DFT results

Calculations on the (11-20) surface plane of Ca3 Li1 O6 Os1 in #167 with r2SCAN meta-GGA yield a surface energy of 1.12 J/m².

Calculations on Rh2 Si2 Th1 in #139 (face: (0 0 1)) with r2SCAN meta-GGA yield an E_surf of the energetically most favourable (001) termination of 1.44 J/m² and a Φ_(001) (most stable termination) of 3.99 eV.

Calculations on In3 Te2 in #166 with r²SCAN+rVV10 yield a G of 20 GPa and a Young's modulus of 51 GPa.

With r²SCAN+U+rVV10, we obtain for Cr1 In1 O6 Te1 in #163 a largest atom-resolved magnetic moment of 2.40 μB, a spontaneous magnetization of 0.00 T and an energy by which FM order is favored over the best competing order of -6 meV per magnetic atom.

Calculations on BeCdGe2P4 in I-4 with r²SCAN+rVV10 yield a net magnetization of 0.00 μB per atom.

Calculations on O4 Sc2 Y1 in #63 with r²SCAN+rVV10 yield a ρ_calc of 4.90 g/cc, an E_hull (compound itself excluded from the hull) of 16 meV atom⁻¹, a cohesive energy Ec of 7.17 eV atom⁻¹ and a DOS at EF of 0.14 per eV per atom.

With derived from a search for surface states (r²SCAN), we obtain for ordered Cd₀.₅Zn₀.₅GeP₂ in #82 (remark: may differ on a face or cut of like energy) a fraction of the bulk semilocal band gap retained at the surface of 64 %.

With r2SCAN meta-GGA, we obtain for TaFePt6 in P4/mmm (elements: metals) a minimum anti-site pair energy of -0.35 eV.

Calculations on an interstitial Cd atom in N1 S3 Sm3 in #62 with the study of a defect in HSE06 (with r²SCAN's lattice and size correction) (remark: 4f levels left out) yield a donor level below the CBM (HSE06) of 0.53 eV and a deepest defect transition level measured from the nearer of the VBM and CBM (HSE06) of 0.53 eV.

Calculations on the (001) surface plane of Hf4 N4 Ta1 in #87 with RPBE yield a RPBE ΔE_ads(*N) of -2.74 eV.

Calculations on Fe3 Ga2 Mn3 in #47 with r2SCAN meta-GGA yield a bulk modulus B of 121 GPa.

Calculations on the (201) surface of CaCu4P2 in P42/mnm with r2SCAN meta-GGA yield a workfunction of 4.18 eV.